Simulation summary

crystal, case, method, remark, "energy of the final state relative to the neutral dangling bond alone, H2 in the gas and a hole at the valence edge of Si [eV]"
"near-interface Si dangling bond (back bonds: 2 Si, 1 O) in Al₂O₃ on Si(001)", "0.6 Å into the Si from interface 1, the upper (001) face of Si against Al2O3, total charge +1, reaction: Si-H + H in a bond of the channel → bare Si + H2", HISS, one path at one site in one model; an end point may not be fully relaxed; the path dips below its end; the same calculation in HSE06 missed its lab check, -0.54